Task: estimate the HSE06 on r²SCAN geometries result for an O atom (bonded to 3 In and 1 Zn at 2.09 to 2.14 Å) in amorphous ternary oxide containing indium and zinc in a mole ratio of 2 to 1 (defect-free, quenched sample 2) (remark: such values missed their lab check; a learned potential made the glass).
Answer: oxygen-17 quadrupolar coupling C_Q -2.69 MHz

Q: What does r²SCAN-D4//ωB97X-D3(BJ) give for the F⁻ + LaF2⁺ ion-pair channel of gas-phase LaF3 under electron impact (remark: not checked against measurements)?
A: The thermodynamic threshold (T = 0 K) is 8.97 eV.